DFT results

Experiment gives TiAl3 (I4/mmm) a density of 3.4 g/cm³. We ran r2SCAN on D019 titanium trialuminide and found that its D$_{calc}$ is 3.432 g/cc, its mean distance to the closest neighbouring atom is 2.758 Å, its cell parameter a is 5.546 Å, its lattice parameter c is 4.679 Å and its average distance from Al to its 12 nearest neighbors is 2.803 Å.
We ran r2SCAN on BaIrBr6 (R-3m) and found that its D$_{calc}$ is 5.514 g/cc, its mean distance to the closest neighbouring atom is 2.595 Å, its cell parameter a is 9.944 Å, its lattice parameter c is 8.535 Å and its mean radius of the first coordination shell around the bromine site is 2.473 Å.
When the lutetium yttrium gallium nitride Lu$_{3}$Y$_{2}$GaN$_{6}$ (P-6m2) is calculated with r2SCAN, the D$_{calc}$ is 7.647 g/cc, the mean distance to the closest neighbouring atom is 2.209 Å, the cell parameter a is 3.905 Å, the lattice parameter c is 14.09 Å and the Lu-site bond length averaged over the 5 nearest neighbours is 2.292 Å.
We ran r2SCAN on the scandium gallium nitride ScGaN$_{2}$ (P2/m) and found that its D$_{calc}$ is 5.679 g/cc, its mean distance to the closest neighbouring atom is 2.141 Å, its cell parameter a is 5.324 Å, its lattice parameter b is 3.098 Å, its lattice parameter c is 7.590 Å and its conventional unit cell angle β is 91.02 °.
We ran r2SCAN on Sc$_{2}$ZnAg intermetallic (Fm-3m) and found that its D$_{calc}$ is 5.666 g/cc, its mean distance to the closest neighbouring atom is 2.926 Å, its cell parameter a is 6.757 Å and its Ag-site bond length averaged over the 8 nearest neighbours is 2.926 Å.
We ran r2SCAN on W3Ta (P4/mmm) and found that its D$_{calc}$ is 18.57 g/cc, its mean distance to the closest neighbouring atom is 2.771 Å, its cell parameter a is 4.524 Å, its lattice parameter c is 3.200 Å and its Ta-site bond length averaged over the 8 nearest neighbours is 2.771 Å.
We ran r2SCAN on Ga2AlSbAs2 (Cm) and found that its D$_{calc}$ is 4.894 g/cc, its mean distance to the closest neighbouring atom is 2.487 Å, its cell parameter a is 13.67 Å, its lattice parameter b is 4.124 Å, its lattice parameter c is 5.826 Å and its conventional unit cell angle β is 115.1 °.
We ran r2SCAN on D019 YMg$_{3}$ (P6$_{3}$/mmc) and found that its D$_{calc}$ is 2.680 g/cc, its mean distance to the closest neighbouring atom is 3.207 Å, its cell parameter a is 6.699 Å, its lattice parameter c is 5.161 Å and its Mg-site bond length averaged over the 12 nearest neighbours is 3.281 Å.
When Ta$_{2}$Co$_{3}$Al intermetallic (Cmmm) is calculated with r2SCAN, the D$_{calc}$ is 11.95 g/cc, the mean distance to the closest neighbouring atom is 2.481 Å, the cell parameter a is 4.232 Å, the lattice parameter b is 13.20 Å, the lattice parameter c is 2.814 Å and the Ta-site bond length averaged over the 8 nearest neighbours is 2.635 Å.
When La4Se5S (P-1) is calculated with PBEsol, the D$_{calc}$ is 4.987 g/cc, the mean distance to the closest neighbouring atom is 2.921 Å, the cell parameter a is 7.253 Å, the lattice parameter b is 7.269 Å, the lattice parameter c is 7.319 Å and the La-site bond length averaged over the 6 nearest neighbours is 2.970 Å.
When Hf2Zr2GeSi (C2) is calculated with r2SCAN, the D$_{calc}$ is 9.180 g/cc, the mean distance to the closest neighbouring atom is 2.763 Å, the cell parameter a is 8.470 Å, the lattice parameter b is 6.615 Å, the lattice parameter c is 5.292 Å and the conventional unit cell angle β is 128.7 °.
We ran HSE06 on the lead tin sulfide Pb$_{6}$SnS$_{7}$ (R-3m) and found that its D$_{calc}$ is 7.157 g/cc, its mean distance to the closest neighbouring atom is 2.968 Å, its cell parameter a is 4.205 Å, its lattice parameter c is 72.10 Å and its S-site bond length averaged over the 6 nearest neighbours is 2.974 Å.
We ran r2SCAN on TaTiPd$_{2}$Cu$_{2}$Al$_{2}$ (P-4m2) and found that its D$_{calc}$ is 8.908 g/cc, its mean distance to the closest neighbouring atom is 2.654 Å, its cell parameter a is 4.339 Å, its lattice parameter c is 6.166 Å and its Ta-site bond length averaged over the 14 nearest neighbours is 2.844 Å.
We ran r2SCAN on silver tetraiodocadmate (Ag$_{2}$CdI$_{4}$) (P-42m) and found that its D$_{calc}$ is 5.157 g/cc, its mean distance to the closest neighbouring atom is 2.829 Å, its cell parameter a is 6.520 Å, its lattice parameter c is 6.330 Å and its Cd-site bond length averaged over the 4 nearest neighbours is 2.822 Å.
When HfTaVC2 (C2) is calculated with r2SCAN, the D$_{calc}$ is 11.09 g/cc, the mean distance to the closest neighbouring atom is 2.133 Å, the average distance from V to its 4 nearest neighbors is 2.101 Å and the average distance from Ta to its 4 nearest neighbors is 2.122 Å.
When Li$_{3}$H$_{2}$F (P-3m1) is calculated with r2SCAN, the D$_{calc}$ is 1.441 g/cc, the mean distance to the closest neighbouring atom is 1.997 Å, the cell parameter a is 2.827 Å, the lattice parameter c is 6.966 Å and the Li-site bond length averaged over the 6 nearest neighbours is 2.003 Å.